According to ωB97M-V//r2SCAN+rVV10, the etch step (*NH)(*O)2SiF + HF(g) + H2O(g) → (*O)2SiF2···*NH2 + H2O(g) (HF adding across the Si-N back bond, with H2O as the proton's relay; NH in place of one of the site's O neighbours) on α-cristobalite SiO2(101) with 4.9 single silanols per nm² (1.63 nm² cell) (remark: not checked against measurements) has an E_coads of both molecules before reaction (negative if bound) of -1.09 eV, a net reaction energy including product desorption, relative to the separated reactants of -0.49 eV, an energy of reaction from the isolated reactants to the adsorbed products, without desorption of -0.96 eV and a ΔE_des of the gaseous product of 0.47 eV.